Calculated properties

We ran r2SCAN+rVV10 on N substituting for O (site 4 of 4) in MgO8Cl2 (P21/c) (1 in 32) and found that its calculated maximum bandgap in the neighbourhood of the Fermi energy is 4.267 eV and its calculated energy of the lowest unoccupied state relative to the highest occupied state is 1.484 eV.